| crystal | symmetry | method | result |
|---|---|---|---|
| CaPbMnBr6 | P-31c | HSE06 | calculated band-gap energy 4.08 eV |
| Zr2MnZn | P4/mmm | r2SCAN | absolute value of the nuclear quadrupole coupling constant of manganese 14.5 MHz; highest zero-field quadrupole resonance frequency of the Mn nuclei 4.35 MHz; main component Vzz of the EFG tensor at Zn -0.04 ×10²¹ V/m²; quadrupole asymmetry parameter for zinc 0.00; absolute value of the nuclear quadrupole coupling constant of zinc 0.129 MHz; highest zero-field quadrupole resonance frequency of the Zn nuclei 0.039 MHz |
| Ta5Ga2As | Fmmm | r2SCAN | R at λ = 450 nm 50 %; R at λ = 550 nm 53 %; R at λ = 633 nm 53 %; R at λ = 650 nm 54 % |
| La4YBi5 | I4/m | HSE06 | calculated band-gap energy 0.00 eV |
| Li3CaFeN3 | R-3 | HSE06 | calculated spin-resolved band gap (one channel) 3.17 eV |
| HfZrMnRh | F-43m | r2SCAN | formation energy from the elements -0.42 eV atom⁻¹ |
| Ni15ZnSn4 | P4/mmm | r2SCAN | formation energy from the elements -0.12 eV atom⁻¹ |
| MgZr3N | Pmmm | r2SCAN | absolute value of the nuclear quadrupole coupling constant of nitrogen 0.934 MHz; highest zero-field quadrupole resonance frequency of the N nuclei 0.775 MHz |
| CrTi3Te8 | R-3m | r2SCAN+rVV10 | main component Vzz of the EFG tensor at Cr -2.39 ×10²¹ V/m²; quadrupole asymmetry parameter for chromium 0.02; absolute value of the nuclear quadrupole coupling constant of chromium 8.67 MHz; highest zero-field quadrupole resonance frequency of the Cr nuclei 4.33 MHz; main component Vzz of the EFG tensor at Ti -2.81 ×10²¹ V/m²; quadrupole asymmetry parameter for titanium 0.05 |
| Bi2Ta3S6 | P63/mcm | r2SCAN | Drude plasma frequency 2.48 eV; RMS Fermi velocity 4.28 ×10⁵ m/s; figure of merit ρ0λ 35.8 ×10⁻¹⁶ Ω m²; lowest free-carrier plasma energy 2.35 eV; ħω_p (max) 2.54 eV; ρλ product along the best axis 30.3 ×10⁻¹⁶ Ω m² |
| Cs4Hg3Br10 | I4/mmm | r2SCAN+rVV10 | interband threshold energy Eib 1.00 eV; absorptance averaged over the solar spectrum in the opaque limit 85 %; visible light transmittance of a 10 nm film 82 %; width of the hyperbolic frequency range 0.00 eV; mean imaginary dielectric constant ε₂ due to interband transitions at wavelengths of 800 to 2500 nm 0.85 |
| BaSc2O(BO3)2 | R32 | r2SCAN | in-plane (ab) hole effective mass 2.4 mₑ; hole effective mass along the c axis 39 mₑ |
| La4MgPt | F-43m | r2SCAN | density of states at the Fermi level with spin-orbit coupling 0.97 per eV per atom; cohesive energy including spin-orbit coupling 4.23 eV atom⁻¹ |
| BaLaMnSe4 | Cmcm | r2SCAN+rVV10 | Drude plasma frequency 1.38 eV; RMS Fermi velocity 3.81 ×10⁵ m/s; figure of merit ρ0λ 107 ×10⁻¹⁶ Ω m²; lowest free-carrier plasma energy 0.91 eV; ħω_p (max) 1.58 eV; ρλ product along the best axis 82.4 ×10⁻¹⁶ Ω m² |
| CsMnPO3F3 | P21 | HSE06 | calculated band-gap energy 3.87 eV |
| La2UPuN4 | P2/m | r2SCAN | shortest U–N bond length 2.28 Å; shortest Pu–N bond length 2.48 Å; shortest La–N bond length 2.62 Å |
| RbYS2 | R-3m | r2SCAN+rVV10 | DOS effective mass md* of the conduction band 1.4 mₑ; effective DOS Nc (T = 300 K) 4.1e+19 per cm³; energy offset of the second conduction band from the first 2.54 eV; hole eff. mass 0.90 mₑ; hole DOS effective mass 1.8 mₑ; effective density of states in the valence band at 300 K 6.2e+19 per cm³ |
| TlBiVBr6 | P-31c | HSE06 | size of the largest magnetic moment inside any vanadium atomic sphere 2.60 Bohr magnetons |
| Sr3Al2TaO9 | P-3m1 | r2SCAN | formation energy from the elements -3.20 eV atom⁻¹ |
| La3AlO6 | Cmc21 | r2SCAN | energy separation ΔE to the next valence band 0.01 eV |
| Mn3Al9Ge | P63/mmc | r2SCAN | formation energy from the elements -0.17 eV atom⁻¹ |
| Y4Ge2N | I4/mmm | r2SCAN | bulk modulus 89 GPa |
| Na4PoS | I41/amd | r2SCAN+rVV10 | main component Vzz of the EFG tensor at Na -0.34 ×10²¹ V/m²; quadrupole asymmetry parameter for sodium 0.33; absolute value of the nuclear quadrupole coupling constant of sodium 0.852 MHz; highest zero-field quadrupole resonance frequency of the Na nuclei 0.433 MHz; main component Vzz of the EFG tensor at Po -7.57 ×10²¹ V/m²; quadrupole asymmetry parameter for polonium 0.00 |
| YCoAl4 | Cmcm | r2SCAN | C44 60.7 GPa; C55 86.8 GPa; C66 73.7 GPa |